Simulation summary

Task: estimate the PBE result for Sn5Li2 in #127.
Answer: formation energy per atom -0.19 eV/atom

Q: What does r2SCAN give for Sn3Hf5 in #193?
A: The formation energy per atom is -0.43 eV/atom.

Task: estimate the HSEsol result for chalcopyrite CuBS2.
Answer: formation energy per atom -0.51 eV/atom

Task: estimate the r2SCAN result for Cr3O8 in #2.
Answer: formation energy per atom -1.78 eV/atom